| compound | space group | theory | result |
|---|---|---|---|
| Sr₂UNpS₆ | P2₁/c | r2SCAN+rVV10 shifted to the HSE06 gap | RI (λ = 589 nm, ⊥ ab plane) 2.79; real part of the refractive index for E ∥ a at 589 nm 2.95; index of refraction along b at a wavelength of 589 nm 3.00 |
| Ga2(TeO3)3·3H2O | R3c | r2SCAN shifted to the HSE06 gap | index of refraction at 589 nm for light polarized perpendicular to the c-axis 1.89; c-axis refractive index at 589 nm 1.97 |
| KGaBr6 | P1 | r2SCAN+rVV10 shifted to the HSE06 gap | refractive index at 589 nm at 28° to the c axis 1.75; n (λ = 589 nm, E at 28° to b) 1.79; refractive index at 589 nm in a direction 43° from the a axis 2.41 |
| Ba₂CrCl₆ | P2₁/c | r2SCAN+U+rVV10 shifted to the HSE06 gap | refractive index at 589 nm in a direction 11° from the a axis 1.75; index of refraction along b at a wavelength of 589 nm 1.76; refractive index at 589 nm at 44° to the c axis 1.78 |